compound	case	method	remark	log10 of the uptake rate on Mo(110) over that on aminated cristobalite (250 °C)	log10 of the uptake rate on Mo(110) over that on aminated cristobalite (400 °C)	log10 of the uptake rate on Mo(110) over that on aminated cristobalite (550 °C)
bare Mo(110) versus α-cristobalite SiO2(101) with 4.9 NH2 per nm²	initial uptake of MoOCl4 with no inhibitor, precursor at 10 Pa	transition-state theory on r2SCAN+rVV10 (no better than guessing on published processes)	this method missed its lab check on sticking probabilities; first steps on ideal surfaces, not a film's selectivity; the slab has a lower form; this approach missed its lab check on selectivity; uptake on Mo(110) may be too high	1.4	2.3	2.8